Computed values

tetragonal Fr$_{2}$KAsH$_{2}$F$_{4}$ [I4/mmm, No. 139] by MS-PBEl -> calculated band gap 2.66 eV
Ta2NbAsB2 [Amm2], on the lattice of Ta2NbAsP2 by HSE -> calculated band gap 0.00 eV
Sn2PbSi [C2], on the lattice of Sn2GeSi by HSE (remark: doubtful) -> calculated band gap 0.35 eV
hexagonal NaLiNb$_{2}$O$_{4}$ [P$\bar{6}$m2, No. 187], superlattice with a 2 + 2 repeat by GW (G0W0@r²SCAN) -> calculated band gap 2.37 eV
rhombohedral In$_{5}$Ga$_{2}$N$_{5}$As$_{2}$ [R3m, No. 160], pressure: 3 GPa by LDA -> calculated band gap 0.00 eV
tetragonal TiRh$_{2}$In [P4/mmm, No. 123] by HSE -> calculated band gap 0.00 eV
orthorhombic BaZn$_{2}$SnGe [Imm2, No. 44] by HSE -> calculated band gap 0.00 eV
tetragonal Na$_{4}$OCl$_{2}$ [I4/mmm, No. 139] by HSE -> calculated band gap 3.48 eV
BaSrIn2N2 [Imma] by WC -> calculated band gap 0.00 eV
SnZnSeTe [P63mc] by RS-DDH -> calculated band gap 1.05 eV
Cs2Ag2ZnHgSe4 [C222] by rev-vdW-DF2 -> calculated band gap 0.26 eV
BaLaIr [P3m1] by HSE -> calculated band gap 0.00 eV